Computed values

| Crystal | Space group | System | Method | Remark | Result |
|---|---|---|---|---|---|
| trigonal Sc₂GaN₃ | P-3m1, no. 164 | - | DFT-PBEsol | without LO-TO splitting | ω_max(Γ) 647 cm^-1 |
| orthorhombic sodium cyanide | Pnma, no. 62 | - | DFT-PBEsol | - | atomic volume 26.4 Å³ per atom |
| trigonal Y₂Zn₆Sn | P-3m1, no. 164 | - | PET-MAD-S 1.6 (machine-learned potential) | - | elastic stiffness c44 34.53 GPa; Hill-averaged Poisson ratio 0.340; polycrystalline longitudinal elastic wave velocity v_l 4.013 km/s; polycrystalline transverse sound velocity 1.978 km/s; Debye temperature derived from elastic moduli 249.6 K |
| monoclinic BiSbSeTe₂ | P2/m, no. 10 | ε_[010] = -0.75%, uniaxial | DFT (LDA) | - | E_strain 0.321 meV per atom; tension-positive uniaxial stress -0.446 GPa |